Computed values

r²SCAN run on Ba3Ir4In4 in I-43m finished: formation energy per atom = -0.43 eV/atom
r²SCAN run on Be₃OF₄ in P2/m finished: atomic volume = 9.7 Å³ per atom
HSE run on CaMn₂P₂ in P3̄m1 finished: calculated lowest direct bandgap = 2.06 eV
r2SCAN+D4 run on AuCl in Cmme finished: mass per unit volume = 7.71 g cm⁻³, decomposition energy ΔEd (compound minus competing phases) = 14 meV atom⁻¹; vs experimental value: AuCl (I41/amd): density = 7.8 g/cm³ (293 K, pycnometry)
GGA-PBEsol run on pyrochlore Lu₂Ge₂O₇ finished: formation energy per atom = -2.68 eV/atom
r²SCAN run on Dy₂SeS₂ in P3̄m1 finished: atomic volume = 24.4 Å³ per atom
r2SCAN+D4 run on 1T'''-MoS₂ in P31m finished: magnetization M = 0.00 Bohr magnetons per atom
r2SCAN+rVV10 run on TlRh₂SbO₆ in R3̄ finished: formation energy per atom = -1.16 eV/atom
r2SCAN+rVV10 run on Rb₂OsO₂Cl₄ in I4/mmm finished: atomic volume = 24.6 Å³ per atom
r2SCAN+rVV10 run on Fe₂HfBr₁₀ in P1̄ finished: maximum local magnetic moment = 3.92 Bohr magnetons, saturation magnetization = 0.00 T, energy advantage of parallel spin alignment over the best alternative arrangement = -7 meV per magnetic atom
GGA-PBE run on HfOS in R3m finished: calculated VBM–CBM gap = 1.96 eV
r2SCAN+U+V run on NiF₃ in R3̄, element: Ni finished: mean r2SCAN linear-response U = 9.05 eV, r2SCAN linear-response inter-site V averaged over the ligands = 1.46 eV
r2SCAN+U run on Li₄AgFeCl₈ in C2/m finished: mass per unit volume = 2.89 g cm⁻³, decomposition energy ΔEd (compound minus competing phases) = 48 meV atom⁻¹
r²SCAN run on Y₃Mg₃Co₄ in Amm2 finished: atomic volume = 20.3 Å³ per atom
HSEsol run on AgBr2 in C2/m finished: calculated lowest direct bandgap = 2.11 eV, mass per unit volume = 5.51 g cm⁻³, decomposition energy ΔEd (compound minus competing phases) = 10 meV atom⁻¹
HSE run on PbMnF6 in R-3 finished: magnetization M = 0.00 Bohr magnetons per atom